Cd3 Hg1 Te4 in No. 25; PET-OMat-S (machine-learned potential); relative energy vs. I-42m ordering -0.411 meV/atom
Ba1 Co1 Ge2 Pb1 in No. 107, with the lattice vectors of BaPbRhGe2; optB88-vdW; electronic density of states near the Fermi level (within about 0.2 eV) 0.700 states/eV per atom